First-principles data

We ran r2SCAN+rVV10 on one He atom on free-standing graphene with a divacancy whose 4 rim atoms each carry one H and found that its zero-point correction to the energy relative to the free gas (at the transition state for passing through) is 0.093 eV.